Simulation summary

Q: What does PET-OMAD-S (machine-learned potential) give for SnPbGe3Si3 (Pm) (+2% biaxial strain in (001), no Poisson relaxation) (remark: without LO-TO splitting)?
A: The top optical phonon is 361 cm-1.

Q: What does HSE06 give for AlCu (P6/mmm) (-2.4% uniaxial strain along [1-100])?
A: The density of states within about 0.2 eV of the Fermi level is 0.250 states/eV per atom, the energy relative to the unstrained cell is 2.832 meV/atom and the uniaxial stress, positive in tension is -3.382 GPa.

Task: estimate the PBEsol result for Cs2PbH4 (I4/mmm).
Answer: shear modulus (Hill average) 9.44 GPa, Young's modulus (Hill average) 23.82 GPa, elastic constant C11 39.17 GPa, elastic constant C12 11.46 GPa, elastic constant C13 5.50 GPa and elastic constant C33 29.21 GPa

Task: estimate the r2SCAN result for NbCo2Cu (P4/mmm) (remark: without LO-TO splitting).
Answer: top optical phonon 266 cm-1

Task: estimate the HSE06 result for Mg2CaBN3 (P63/mmc).
Answer: computed band gap 0.77 eV

Task: estimate the PBEsol result for Ni7Ge (Fm-3m) (biaxial ε∥ = +1.2%, (001) plane).
Answer: volume 10.8 Å³/atom

Task: estimate the r2SCAN result for ordered Mg0.75Hg0.25S (P-43m) (2 GPa).
Answer: lattice constant a 5.660 Å, density 3.679 g/cm³, mean distance to the nearest neighbour 2.437 Å, shortest distance from Hg to its first shell of neighbours 2.544 Å, longest distance from Hg to its first shell of neighbours 2.544 Å and change in volume -3.059 %

Task: estimate the SCAN0 result for AlB2As3 (I-4m2).
Answer: computed smallest direct gap 2.219 eV